DFT results

At the r2SCAN meta-GGA level, a dilute solid solution of arsenic in rock-salt TiC (remark: it replaces C; with a chemical potential of -0.93 eV for the replaced atom) shows a solution energy referenced to the solute's elemental chemical potential of 1.43 eV.